First-principles data

According to r2SCAN+rVV10, a surface O atom (bonded to H and 3 Y; donating an H bond to O; 0.6 Å below the adsorbate-free surface's top heavy atom) beside reacted EtOH (split into C2H5O (on Y) and H (on O)) on hydroxylated (111) surface of bixbyite-type Y$_2$O$_3$ with a bridging OH coverage of 3.1 nm⁻² (areal coverage of 0.52 per square nanometer) (remark: other products may be lower) has a bond length O-H of 0.97 Å, a shortest bond length O-Y of 2.31 Å, a longest bond length O-Y of 2.49 Å and a hydrogen-bond length from H to its acceptor (donated to O) of 2.17 Å.
At the r2SCAN+rVV10 level, an O atom (in C6H18N3O3Zr; bonded to H and O; donating an H bond to O) of the adsorbed product of the step O-Zr(NMe2)3* + O3 → O-Zr(NMe2)2(NMeCH2-OOOH)* (earlier: Zr(NMe2)4 binds at O-H and loses NMe2 as HNMe2) on hydroxylated α-cristobalite SiO$_2$(101) (single silanols, 4.9 OH/nm²) (areal coverage of 0.61 per square nanometer) (remark: the product may have lower forms) shows a bond length O-H of 0.98 Å, a bond length O-O of 1.40 Å, a hydrogen-bond length from H to its acceptor (donated to O) of 1.77 Å and a height above the adsorbate-free surface's top heavy atom of 2.5 Å.